{"formula": "PtUP₂", "sg": "P4/nmm, no. 129", "xc": "r2SCAN meta-GGA", "D(E) averaged from about 0.2 eV below to about 0.2 eV above EF [states/eV per atom]": 0.813, "DOS spin polarization near EF [%]": 42.14, "maximum atom-resolved spin moment [μB]": 1.720}
{"formula": "Hg₃BeSTe₃", "sg": "Pmm2, no. 25", "xc": "SOGGA", "D(E) averaged from about 0.2 eV below to about 0.2 eV above EF [states/eV per atom]": 0.026}
{"formula": "Ta2Co", "sg": "I4/mcm", "case": "+1.6% uniaxial strain along [001], other dimensions held", "xc": "DFT (PBEsol)", "remark": "doubtful: the average over energy may be far from the value at the Fermi level itself, and can even change the other way", "D(E) averaged from about 0.2 eV below to about 0.2 eV above EF [states/eV per atom]": 0.854}
{"formula": "GaW₂C", "sg": "P6₃/mmc, no. 194", "case": "fixed Cr₂GaC cell", "xc": "DFT (PBEsol)", "D(E) averaged from about 0.2 eV below to about 0.2 eV above EF [states/eV per atom]": 0.453, "Hill shear modulus [GPa]": 90.40, "modulus of elasticity (Hill average) [GPa]": 251.5, "c11 [GPa]": 557.2, "c12 [GPa]": 403.4, "c13 [GPa]": 567.5}